First-principles data

the aqueous conversion of [MoOF4(H2O)]⁻ (distorted octahedral, doublet) to [MoOF4]⁻ (square pyramidal, doublet) (balanced by liquid water) was studied in r2SCAN-D4/SMD//B3LYP-D4 with no outer waters (remark: not checked against measurements), where its Gibbs energy change under standard-state conditions at 25 °C equals 4.8 kJ mol⁻¹.